DFT results

With LDA, we obtain for BAlPSb (No. 115) (remark: doubtful: it includes the strain energy of another functional's geometry) an enthalpy of formation of 0.07 eV per atom. With WC, we obtain for HgCu5 (No. 189) (remark: doubtful: it includes the strain energy of another functional's geometry) an enthalpy of formation of 0.07 eV per atom. Calculations on C6H5IN2 (No. 2) with rVV10 yield an enthalpy of formation of -0.07 eV per atom. With r2SCAN, we obtain for IrNiAg2Al6 (No. 38) an enthalpy of formation of -0.29 eV per atom. With r2SCAN, we obtain for Cr2Hf2C3 (No. 160) an enthalpy of formation of -0.39 eV per atom. Calculations on MgHg2F6 (No. 162) with RPA@r²SCAN (remark: doubtful: it includes the strain energy of another functional's geometry) yield an enthalpy of formation of -2.17 eV per atom. Calculations on Ba5Ga5Cd (No. 187) with PET-OMAD-S (machine-learned potential) yield an enthalpy of formation of -0.39 eV per atom. Calculations on TaTi3Al8 (No. 8) with r2SCAN yield an enthalpy of formation of -0.44 eV per atom. Calculations on Sn2Ge3Te5 (No. 166) with r2SCAN yield an enthalpy of formation of -0.10 eV per atom. Calculations on A15 Zr3Au with PBEsol yield an enthalpy of formation of -0.40 eV per atom. With r2SCAN, we obtain for Fr3HI2 (P-3m1) an enthalpy of formation of -1.25 eV per atom. With PBEsol, we obtain for Ni3AgCu2Sb2 (No. 160) an enthalpy of formation of 0.05 eV per atom. Calculations on Zn7Al3 (No. 12) with r2SCAN yield an enthalpy of formation of 0.04 eV per atom. With vdW-DF2, we obtain for PtGe6S2Se5 (C2/m) (remark: doubtful: it includes the strain energy of another functional's geometry) an enthalpy of formation of -0.11 eV per atom. With LDA, we obtain for VCrB2 (No. 8) (remark: doubtful: it includes the strain energy of another functional's geometry) an enthalpy of formation of -0.75 eV per atom. Calculations on SnO2 (No. 164) with rev-vdW-DF2 yield an enthalpy of formation of -1.64 eV per atom. Experimentally, SnO2 (rutile, P42/mnm) has a formation enthalpy of -138.8 kcal/mol. With MS-B86bl, we obtain for C6H2Br4 (P21/c) (remark: doubtful: it includes the strain energy of another functional's geometry) an enthalpy of formation of 0.11 eV per atom. Calculations on Zn2SeS (No. 115) with HSE06 yield an enthalpy of formation of -0.91 eV per atom. With LDA, we obtain for ZrRuCoGa (No. 216) an enthalpy of formation of -0.56 eV per atom. With PBEsol, we obtain for LaCoPtSi2 (No. 129) (ferromagnetic) an enthalpy of formation of -0.96 eV per atom. Calculations on Y3IrCuNiAl3 (No. 190) with MS-B86bl (remark: doubtful: it includes the strain energy of another functional's geometry) yield an enthalpy of formation of -0.64 eV per atom. Calculations on MnCu4ZnGaSn (No. 123) with r2SCAN (remark: doubtful: it includes the strain energy of another functional's geometry) yield an enthalpy of formation of 0.00 eV per atom. Calculations on Mg4Hf4Cu3AgIn4 (No. 215) with r2SCAN yield an enthalpy of formation of -0.06 eV per atom. With optPBE-vdW, we obtain for V5CrRu4 (No. 123) an enthalpy of formation of -0.25 eV per atom.